* Ti₂NbSn (space group P4/mmm, #123), neutral Nb vacancy (VNb), 32-atom supercell, referenced to the pure elements: r²SCAN+SOC formation enthalpy 1.78 eV
* Mo₄NiCuAl₁₀ (space group Pmmm, #47), neutral Al vacancy (VAl) (next to 8 Al and 4 Mo), 32-atom supercell, referenced to the pure elements: r²SCAN formation enthalpy 2.35 eV